Calculated properties

SevenNet-0 (machine-learned potential) run on LuFe2 [Fd-3m] finished: cell volume per atom = 15.3 Å³ per atom